{"compound": "HfMoPt₄", "space_group": "#47", "method": "DFT-PBEsol", "remark": "without LO-TO splitting", "highest optical phonon frequency at Γ [cm^-1]": 196}
{"compound": "MgSnAsP", "space_group": "#24", "system": "at the lattice parameters of MgGeAsP", "method": "DFT-PBEsol", "remark": "without LO-TO splitting", "highest optical phonon frequency at Γ [cm^-1]": 412}
{"compound": "ScSnTe", "space_group": "P4/nmm", "system": "-0.5% biaxial strain in the (001) plane", "method": "DFT-PBEsol", "remark": "without LO-TO splitting", "highest optical phonon frequency at Γ [cm^-1]": 200}
{"compound": "Cu₂InAlSe₄", "space_group": "#82", "method": "DFT-r2SCAN", "remark": "without LO-TO splitting", "highest optical phonon frequency at Γ [cm^-1]": 343}
{"compound": "CrCuTe4", "space_group": "P2/m", "system": "+3% biaxial strain in the (100) plane", "method": "DFT-PBEsol", "remark": "without LO-TO splitting", "highest optical phonon frequency at Γ [cm^-1]": 238}
{"compound": "Mg₄ZnCd₃Al₄", "space_group": "#215", "method": "PET-OMAD-S (machine-learned potential)", "remark": "without LO-TO splitting", "highest optical phonon frequency at Γ [cm^-1]": 252}
{"compound": "Hf₃Ru₂Au", "space_group": "#123", "system": "at the lattice parameters of Hf₃Ru₂Cu", "method": "MACE-MPA-0 (machine-learned potential)", "remark": "without LO-TO splitting", "highest optical phonon frequency at Γ [cm^-1]": 187}
{"compound": "Cd₄Zn₃S₆Se", "space_group": "#160", "system": "under biaxial strain of -1% in the (0001) plane", "method": "DFT-PBEsol", "remark": "without LO-TO splitting", "highest optical phonon frequency at Γ [cm^-1]": 335}
{"compound": "IrCuAl₄", "space_group": "#124", "method": "DFT-r2SCAN", "remark": "without LO-TO splitting", "highest optical phonon frequency at Γ [cm^-1]": 378}
{"compound": "BaSrLa₄Zn₂O₁₀", "space_group": "#97", "method": "r²SCAN+D3(BJ)-ATM", "remark": "without LO-TO splitting", "highest optical phonon frequency at Γ [cm^-1]": 639}
{"compound": "Rb2CdZrO4", "space_group": "I-4", "system": "on the lattice of K2CdZrO4", "method": "DFT-PBEsol", "remark": "without LO-TO splitting", "highest optical phonon frequency at Γ [cm^-1]": 744}
{"compound": "ZrHfS3Te", "space_group": "P3m1", "system": "+0.5% biaxial strain in the (0001) plane", "method": "r²SCAN+rVV10", "remark": "without LO-TO splitting", "highest optical phonon frequency at Γ [cm^-1]": 320}